Simulation summary

DFT (r2SCAN) predicts that Sc6Zr2N (C2/c, #15) has a formation energy from the elements of -0.44 eV atom⁻¹.

DFT (r2SCAN) gives ZrZn2Ge (P4/mmm, #123) a formation energy from the elements of -0.41 eV atom⁻¹.

DFT (r2SCAN) gives stannite CuZn2InS4 (I-42m, #121) a formation energy from the elements of -0.81 eV atom⁻¹.

DFT (r2SCAN) gives HoFe6Ge6 (Cmcm, #63) a formation energy from the elements of -0.22 eV atom⁻¹.